{"formula": "Cs3H2F", "sg": "Immm, #71", "xc": "DD-RSH-CAM+SOC", "computed band gap [eV]": 5.45}
{"formula": "zinc silicon nitride", "sg": "R3m, #160", "xc": "DSH", "computed band gap [eV]": 2.28}